Task: estimate the PET-OMat-S (machine-learned potential) result for magnesium on the cadmium site (site 5 of 5) in Cd5Zn2Se3Te4 (#1) (1 in 10).
Answer: substitution energy -1.0 eV